crystal & system & method & calculated widest gap near the Fermi level [eV] & calculated gap between filled and empty levels [eV] \\
\hline
scheelite HfGeO4 & point defect V_{O}[0], 24-atom supercell & DFT (LDA) & 2.717 & 2.717 \\